We ran optB88-vdW//r²SCAN+rVV10 on HfCl4 adsorbed on a full inhibitor layer of 1,2-ethanedithiol (bound by ethanedithiol + OH* → C2H5S2* + H2O; 3.3 per nm²) on OH-terminated amorphous HfO2 (6.7 OH nm⁻²) (1.19 nm² supercell) (remark: not checked against measurements; one patch of a glass that a learned potential made) and found that its molecular adsorption energy (negative if bound) is -1.20 eV.